{"compound": "AuIn2Sb2", "space_group": "Aea2", "method": "PBEsol+D3(BJ)", "remark": "doubtful", "average DOS within approximately ±0.2 eV of the Fermi level [states/eV per atom]": 0.443}
{"compound": "trigonal CaMn2As2", "space_group": "No. 164", "system": "+1% biaxial strain in the (0001) plane", "method": "PBEsol", "remark": "doubtful", "average DOS within approximately ±0.2 eV of the Fermi level [states/eV per atom]": 0.252}
{"compound": "Ta2NbVC3", "space_group": "R3m", "system": "at 15 GPa", "method": "PBE", "average DOS within approximately ±0.2 eV of the Fermi level [states/eV per atom]": 0.418}
{"compound": "Cu6GaPb", "space_group": "Pmm2", "system": "-2% uniaxial strain along [100]", "method": "PW91", "average DOS within approximately ±0.2 eV of the Fermi level [states/eV per atom]": 0.289}
{"compound": "L10 NiCu", "space_group": "No. 123", "method": "WC", "remark": "doubtful", "average DOS within approximately ±0.2 eV of the Fermi level [states/eV per atom]": 1.153}
{"compound": "orthorhombic BaZrTe6", "space_group": "No. 38", "system": "+3% biaxial strain in the (001) plane, other dimensions held", "method": "PBEsol+D3(BJ)", "average DOS within approximately ±0.2 eV of the Fermi level [states/eV per atom]": 0.487}
{"compound": "monoclinic SrZrC2I2", "space_group": "No. 8", "system": "+2.4% biaxial strain in the (001) plane, other dimensions held", "method": "PBE+D3(BJ)", "average DOS within approximately ±0.2 eV of the Fermi level [states/eV per atom]": 0.335, "E_strained − E_unstrained [meV/atom]": 7.699, "average in-plane normal stress (+ tensile, − compressive) [GPa]": 2.118}
{"compound": "tetragonal TiMoN", "space_group": "No. 109", "system": "+2.4% uniaxial strain along [100], other dimensions held", "method": "PBE", "average DOS within approximately ±0.2 eV of the Fermi level [states/eV per atom]": 0.844, "E_strained − E_unstrained [meV/atom]": 8.372, "tension-positive uniaxial stress [GPa]": 8.728}
{"compound": "HfMoN2", "space_group": "P-6m2", "method": "revPBE", "remark": "doubtful: the average over energy may be far from the value at the Fermi level itself, and can even change the other way", "average DOS within approximately ±0.2 eV of the Fermi level [states/eV per atom]": 0.630}
{"compound": "trigonal In2NP", "space_group": "No. 156", "system": "+0.8% uniaxial strain along [1-100]", "method": "PBE+D3", "average DOS within approximately ±0.2 eV of the Fermi level [states/eV per atom]": 0.124, "E_strained − E_unstrained [meV/atom]": 0.301, "tension-positive uniaxial stress [GPa]": 0.629}
{"compound": "orthorhombic AuAlH4", "space_group": "No. 65", "method": "PBE+D3(BJ)", "average DOS within approximately ±0.2 eV of the Fermi level [states/eV per atom]": 0.058}
{"compound": "Sr2TiRuO6", "space_group": "I4/m", "method": "r²SCAN", "average DOS within approximately ±0.2 eV of the Fermi level [states/eV per atom]": 0.209, "spin polarization ratio near the Fermi energy [%]": -100, "maximum site-projected spin moment [Bohr magnetons]": 1.463}
{"compound": "tetragonal AgIn", "space_group": "No. 123", "system": "started as Cmmm", "method": "r²SCAN", "average DOS within approximately ±0.2 eV of the Fermi level [states/eV per atom]": 0.327, "average vF [10⁵ m/s]": 13.32, "structural energy difference relative to the P4/mmm form [meV/atom]": -0.88}
{"compound": "Nb", "space_group": "Im-3m", "method": "PBEsol", "average DOS within approximately ±0.2 eV of the Fermi level [states/eV per atom]": 1.523, "average vF [10⁵ m/s]": 5.628}
{"compound": "AgCuAu2Sn2", "space_group": "Immm", "system": "+1.5% uniaxial strain along [001]", "method": "PBE+rVV10L", "average DOS within approximately ±0.2 eV of the Fermi level [states/eV per atom]": 0.361}
{"compound": "rhombohedral TaNb2TiN4", "space_group": "No. 160", "method": "PBEsol", "average DOS within approximately ±0.2 eV of the Fermi level [states/eV per atom]": 0.451}